| Formula | Space group | Case | Method | Density of states within about 0.2 eV of the Fermi level [states/eV per atom] |
|---|---|---|---|---|
| Cu2SiP2 | Pmmm | at 10 GPa | DFT-r2SCAN | 0.339 |